ωB97X-D3(BJ) predicts that the reactant complex of the gas-phase oxidative addition Rh(C2H4)Cp + CH3OH → RhH(C2H4)(CH3O)Cp (singlet) has a relative entropy at 298 K and 1 bar (vs. separated reactants) of -161.6 J/(mol K) and a net Hirshfeld charge on the first reactant moiety of -0.16 e.
HSE06 ΔSCF on r2SCAN geometries predicts that an O atom (neighbours Ga at 1.92 Å (which has 4 O), Ga at 1.94 Å (4 O), Zn at 2.00 Å (3 O), Zn at 2.34 Å (4 O); 2.68 Å from the defect) at an O vacancy (charge 0; the missing O was bonded to 2 In and 2 Zn; nearest metals In at 1.7 Å, Zn at 1.9 Å, In at 2.1 Å, Zn at 2.1 Å and Ga at 3.4 Å) in reduced-density amorphous InGaZnO<sub>4</sub> (ρ = 5.24 g cm⁻³) (remark: not checked against measurements; a learned potential made the glass) has a ΔBE(O 1s) relative to the O mean in the defect-free film of 0.46 eV.
DD-PBE0 on HSE06 geometries gives Mg<sub>Si</sub> in Si (charge +1, spin 3/2, about Td symmetry, nucleus: Si with 4 Si at 2.35 to 2.36 Å, 7.73 Å from the atom with the most spin, mean of 12 alike) a spin density integrated over the atom's Voronoi cell of 0.016 electrons.
harmonic transition-state theory on rev-vdW-DF2 predicts that the surface reaction SiHF<sub>2</sub>* → SiF<sub>2</sub>* + H* on the Si-terminated MnP-type RhSi(011) surface (axes b < a < c) (remark: this method missed its lab check on barriers) has a log10(k<sub>1</sub>/s⁻¹), forward step, T = 200 °C of 11.0, a log10(k<sub>1</sub>/s⁻¹), forward step, T = 300 °C of 11.4, a log10(k<sub>1</sub>/s⁻¹), forward step, T = 400 °C of 11.7 and a base-10 logarithm of the per-site reverse rate constant in s⁻¹ at 300 °C and unit coverages of 9.4.
r2SCAN+rVV10 predicts that the reaction BuCCH → C6H9* + H* (by C-H scission; BuCCH = 1-hexyne) on bare Mo(110) (1.12 nm² cell) has a C–H separation at the saddle point for the bond that breaks of 1.40 Å, a lower bound on the imaginary frequency along the reaction coordinate at the transition state of 956 cm^-1 and a ZPE correction to the transition-state energy, relative to the separated reactants of -0.18 eV.
LAK predicts that oxygen vacancy in Pt(111)/a-SiO<sub>2</sub>/Pt(111) stack (3.8 Å from the electrode's outer plane at interface 1, in the amorphous SiO2, at a site bonded to 2 Si, 9.9×10¹³ per cm²) (remark: one site in one model; includes a wider rearrangement of the stack; run without spin; only its sign was checked against measurements) has a ΔΦ<sub>B</sub>,n (> 0 when the effective work function increases) of 0.02 eV.
rev-vdW-DF2 predicts that a parallel-aligned WS<sub>2</sub> bilayer with the top layer shifted halfway from AbA BcB to AbA CaC stacking (at +1% biaxial strain, sites lettered from the bottom, anions in capitals) (remark: not checked against measurements; sensitive to the choice of valence shells) has a relative energy with respect to AbA BcB stacking of 15.94 meV per unit cell and an interlayer separation measured between the facing planes of atoms of 3.152 Å.
B2GP-PLYP-D3(BJ)//ωB97X-D3(BJ) gives the dissociation of CClBr<sub>2</sub> into CClBr and Br in the gas phase (remark: not checked against measurements) a BDE(0 K) of 2.31 eV.
r2SCAN on r2SCAN+rVV10 geometries predicts that amorphous Si3N4 with 4.3 NH2 and 4.3 NH per nm² (remark: one small patch, and a learned potential made the glass; the surface is metastable, as it has a lower form) has an ion-clamped dielectric constant in the middle of a thin slab, in the out-of-plane direction of 4.1.
transition-state theory on rev-vdW-DF2//r2SCAN+rVV10 gives the reaction O-[C5H13O2Si]* + Ru(EtCp)2 → O-Ru(EtCp)* + [C5H13O2Si]EtCp (Ru(EtCp)2 = bis(ethylcyclopentadienyl)ruthenium) at a full inhibitor layer of trimethoxy(propyl)silane (bound by Si(nPr)(OMe)3 + H* → SiC5H13O2* + CH4O; 1.6 per nm²) on amorphous Ta2O5 with 4.7 OH per nm² (1.27 nm² cell, gas at 10 Pa) (remark: not checked against measurements; a higher saddle may lie on the way; from a constrained structure, not a true saddle; one patch of a glass that a learned potential made; the products lie above the transition state; the slab has a lower form; with estimated vibrations) a log10 of the site-normalized net reaction rate in s⁻¹ at 150 °C, with competing channels neglected of -43.8, a log10 of the site-normalized net reaction rate in s⁻¹ at 250 °C, with competing channels neglected of -35.6 and a log10 of the site-normalized net reaction rate in s⁻¹ at 350 °C, with competing channels neglected of -30.1.
r2SCAN+rVV10 predicts that the band of the Si-O stretch of OH bonded to Si (mixed with the bend of OH bonded to Si; motion of the slab's own bonds; 4 modes per cell) at the reacting site before the step O-H* + HfCp(NMe2)3 → O-Hf(C5H5)(NMe2)2* + HNMe2 on α-cristobalite SiO2(101) with 4.9 single silanols per nm² (1.6 nm² cell) has a mean bond length ⟨r⟩ of the stretching bonds of 1.630 Å, a Cartesian IFC between the bonded atoms in the bond direction of 26.2 eV/Å² and a share of the assigned vibration in the band of 59 %.
rev-vdW-DF2 predicts that CH<sub>2</sub>NH_ads on ruthenium (0001) (remark: this method missed its lab check) has a surface binding energy of the adsorbate, E<sub>b</sub> (negative if bound) of -1.95 eV and a formation energy referenced to gas-phase CH<sub>4</sub>, NH<sub>3</sub> and H<sub>2</sub> of 0.46 eV.